Crystal & Functional & Remark & Surface reaction energy ΔE, each adsorbate in its own cell [eV] \\
\hline
CCHCH$_2$CCCH$_2$CH$_2$CO* → CCHCHCCCH$_2$CH$_2$CO* + H* on Ru(0001) & rev-vdW-DF2 & not checked against measurements & -0.21 \\